Simulation summary

According to HSE06 hybrid DFT, the point defect S_Se in magnesium zinc selenide MgZn3Se4 (space group #215) (atomically ordered alloy) has a distance from the S atom to its nearest neighbour, Zn (charge 0) of 2.37 Å and a displacement of the S atom from the lattice site (charge 0) of 0.00 Å.